## KNa2Bi (Fm-3m)
HSE06, on the structure from r2SCAN+rVV10 results
HSE06 electronic dielectric constant: 9.30